Simulation summary

| Crystal | Case | Theory | Remark | In 1s BE shift (initial state only) vs. mean In BE of the defect-free film [eV] | In 1s BE shift (initial state only, same atom, defective minus pristine) [eV] |
|---|---|---|---|---|---|
| amorphous In-Ga-Zn oxide (In:Ga:Zn = 3:1:1) | In atom (neighbours O at 2.10, 2.11, 2.14 and 2.20 Å; H at 1.83 Å; nearest metal In at 3.18 Å; 1.83 Å from the defect) at an O vacancy holding one H (charge +1; as H on metal; the missing O was bonded to 3 In and 1 Zn; nearest metals In at 2.1 Å, In at 2.2 Å, Zn at 2.2 Å, In at 2.4 Å and Ga at 2.9 Å) | r2SCAN meta-GGA | not checked against measurements; a learned potential made the glass; without the cell's charged background, about 0.2 eV higher per unit of positive charge; with the core hole its sign may differ | 0.32 | 0.10 |
| amorphous In-Ga-Zn oxide (In:Ga:Zn = 4:1:1) | In atom (bonded to 6 O; 3.79 Å from the defect) at an O vacancy holding one H (charge -1; as H on metal; the missing O was bonded to 4 In; nearest metals In at 1.9 Å, In at 1.9 Å, In at 2.2 Å, In at 2.7 Å and In at 3.9 Å) | r2SCAN meta-GGA | not checked against measurements; a learned potential made the glass; it may ionize in a larger cell; metals trap two of the electrons, and in HSE06 such forms are almost never as stable as charge +1; without the cell's charged background, about 0.2 eV higher per unit of positive charge; with the core hole its sign may differ | -0.06 | -0.14 |
| amorphous 5:1:6 indium-gallium-zinc oxide | In atom (bonded to 6 O; 3.46 Å from the defect) at interstitial H (charge -1; as H on metal; nearest metals Zn at 1.6 Å, In at 2.6 Å, Zn at 2.7 Å, Ga at 3.1 Å and Zn at 3.1 Å) | r2SCAN meta-GGA | not checked against measurements; a learned potential made the glass; usually not the lowest form at this charge; includes a lasting rearrangement of the glass; without the cell's charged background, about 0.2 eV higher per unit of positive charge; with the core hole its sign may differ | -0.12 | -0.02 |
| amorphous 5:1:3 indium-gallium-zinc oxide | In atom (bonded to 5 O and 1 H; to 6 O without the defect; 2.00 Å from the defect) at an O vacancy holding one H (charge +1; as H on metal; the missing O was bonded to 3 In and 1 Zn; nearest metals Zn at 1.9 Å, In at 2.1 Å, In at 2.2 Å, In at 2.8 Å and Zn at 3.0 Å) | r2SCAN meta-GGA | not checked against measurements; a learned potential made the glass; without the cell's charged background, about 0.2 eV higher per unit of positive charge; with the core hole its sign may differ | 0.35 | 0.36 |
| a-InGaO (In:Ga = 1:2) | In atom (bonded to 7 O; to 6 O without the defect; 2.62 Å from the defect) at interstitial H (charge -1; as a hydroxyl; nearest metals Ga at 2.4 Å, In at 2.6 Å, Ga at 2.7 Å, Ga at 2.8 Å and Ga at 3.1 Å) | r2SCAN meta-GGA | not checked against measurements; a learned potential made the glass; metals trap two of the electrons, and in HSE06 such forms are almost never as stable as charge +1; includes a lasting rearrangement of the glass; without the cell's charged background, about 0.2 eV higher per unit of positive charge; with the core hole its sign may differ | 0.57 | 0.00 |
| amorphous In-Zn oxide (In:Zn = 5:1) | In atom (bonded to 5 O; 3.43 Å from the defect) at an O vacancy holding one H (charge -1; as H on metal; the missing O was bonded to 3 In; nearest metals In at 1.8 Å, In at 2.1 Å, In at 2.4 Å, In at 3.4 Å and In at 3.6 Å) | r2SCAN meta-GGA | not checked against measurements; a learned potential made the glass; it may ionize in a larger cell; metals trap two of the electrons, and in HSE06 such forms are almost never as stable as charge +1; without the cell's charged background, about 0.2 eV higher per unit of positive charge; with the core hole its sign may differ | -0.38 | -0.02 |
| amorphous In-Zn oxide (In:Zn = 1:1) | In atom (bonded to 6 O; 3.60 Å from the defect) at an O vacancy (charge 0; the missing O was bonded to 2 In and 2 Zn; nearest metals In at 1.7 Å, In at 2.0 Å, Zn at 2.1 Å, Zn at 2.5 Å and In at 3.6 Å) | r2SCAN meta-GGA | not checked against measurements; a learned potential made the glass; with the core hole its sign may differ | -0.08 | -0.06 |
| amorphous 2:1:2 indium-gallium-zinc oxide | In atom (with a share of the trapped electrons; neighbours O at 2.18 and 2.19 Å; nearest metal Zn at 3.06 Å; 3.56 Å from the defect) at interstitial H (charge -1; as a hydroxyl; nearest metals Zn at 2.4 Å, In at 2.5 Å, Zn at 2.6 Å, Zn at 3.0 Å and In at 3.0 Å) | r2SCAN meta-GGA | not checked against measurements; a learned potential made the glass; it may ionize in a larger cell; metals trap two of the electrons, and in HSE06 such forms are almost never as stable as charge +1; includes a lasting rearrangement of the glass; without the cell's charged background, about 0.2 eV higher per unit of positive charge; with the core hole its sign may differ | 0.26 | -0.33 |
| a-InGaO (In:Ga = 3:1) | In atom (bonded to 6 O; 3.22 Å from the defect) at an O vacancy (charge +2; the missing O was bonded to 2 In and 1 Ga; nearest metals Ga at 2.0 Å, In at 2.5 Å, In at 3.0 Å, In at 3.2 Å and Ga at 3.4 Å) | r2SCAN meta-GGA | not checked against measurements; a learned potential made the glass; includes a lasting rearrangement of the glass; without the cell's charged background, about 0.2 eV higher per unit of positive charge; with the core hole its sign may differ | 0.04 | 0.17 |
| a-InZnO (In:Zn = 1:2) | In atom (bonded to 5 O; 3.16 Å from the defect) at interstitial H (charge +1; as a hydroxyl; nearest metals Zn at 2.4 Å, Zn at 2.5 Å, In at 2.7 Å, In at 2.7 Å and Zn at 3.0 Å) | r2SCAN meta-GGA | not checked against measurements; a learned potential made the glass; without the cell's charged background, about 0.2 eV higher per unit of positive charge; with the core hole its sign may differ | 0.00 | -0.01 |
| amorphous 10:1:1 indium-gallium-zinc oxide | In atom (bonded to 6 O; to 5 O without the defect; 3.76 Å from the defect) at interstitial H (charge -1; as H on metal; nearest metals Zn at 1.8 Å, In at 1.9 Å, In at 2.9 Å, In at 3.3 Å and In at 3.4 Å) | r2SCAN meta-GGA | not checked against measurements; a learned potential made the glass; the structure isn't a minimum in HSE06; usually not the lowest form at this charge; without the cell's charged background, about 0.2 eV higher per unit of positive charge; with the core hole its sign may differ | 0.40 | 0.01 |
| a-InZnO (In:Zn = 2:1) | In atom (bonded to 5 O; to 6 O without the defect; 2.96 Å from the defect) at interstitial H (charge +1; as a hydroxyl; nearest metals Zn at 2.5 Å, In at 2.6 Å, In at 2.6 Å, Zn at 2.7 Å and In at 2.8 Å) | r2SCAN meta-GGA | not checked against measurements; a learned potential made the glass; without the cell's charged background, about 0.2 eV higher per unit of positive charge; with the core hole its sign may differ | 0.31 | 0.12 |
| a-InGaO (In:Ga = 1:1) | In atom (neighbours O at 2.13, 2.15, 2.18 and 2.31 Å; H at 1.78 Å; nearest metal Ga at 3.18 Å; 1.78 Å from the defect) at an O vacancy holding one H (charge -1; as H on metal; the missing O was bonded to 2 In and 2 Ga; nearest metals Ga at 2.3 Å, In at 2.3 Å, Ga at 2.5 Å, In at 2.7 Å and Ga at 2.8 Å) | r2SCAN meta-GGA | not checked against measurements; a learned potential made the glass; it may ionize in a larger cell; metals trap two of the electrons, and in HSE06 such forms are almost never as stable as charge +1; without the cell's charged background, about 0.2 eV higher per unit of positive charge; with the core hole its sign may differ | 0.12 | -0.24 |
| amorphous In-Ga-Zn oxide (In:Ga:Zn = 1:4:1) | In atom (neighbours O at 2.01, 2.05, 2.09, 2.18 and 2.37 Å; nearest metal Ga at 3.20 Å; 2.63 Å from the defect) at interstitial H (charge +1; as a hydroxyl; nearest metals Ga at 2.4 Å, Zn at 2.5 Å, In at 2.6 Å, In at 2.8 Å and Zn at 3.4 Å) | r2SCAN meta-GGA | not checked against measurements; a learned potential made the glass; without the cell's charged background, about 0.2 eV higher per unit of positive charge; with the core hole its sign may differ | 0.13 | 0.57 |
| amorphous In-Ga-Zn oxide (In:Ga:Zn = 2:1:1) | In atom (bonded to 6 O; 3.98 Å from the defect) at interstitial H (charge -1; as a hydroxyl; nearest metals Zn at 2.4 Å, Zn at 2.4 Å, Ga at 2.8 Å, In at 2.9 Å and Ga at 3.0 Å) | r2SCAN meta-GGA | not checked against measurements; a learned potential made the glass; it may ionize in a larger cell; metals trap two of the electrons, and in HSE06 such forms are almost never as stable as charge +1; without the cell's charged background, about 0.2 eV higher per unit of positive charge; with the core hole its sign may differ | -0.25 | 0.03 |
| amorphous 1:2:1 indium-gallium-zinc oxide | In atom (with a share of the trapped electrons; neighbours O at 2.25, 2.26, 2.29 and 2.61 Å; nearest metal Ga at 2.73 Å; 2.8 Å from the defect) at interstitial H (charge -1; as a hydroxyl; nearest metals Ga at 2.5 Å, Ga at 2.5 Å, Ga at 2.8 Å, In at 2.8 Å and In at 3.0 Å) | r2SCAN meta-GGA | not checked against measurements; a learned potential made the glass; it may ionize in a larger cell; metals trap two of the electrons, and in HSE06 such forms are almost never as stable as charge +1; includes a lasting rearrangement of the glass; without the cell's charged background, about 0.2 eV higher per unit of positive charge; with the core hole its sign may differ | 0.25 | -0.21 |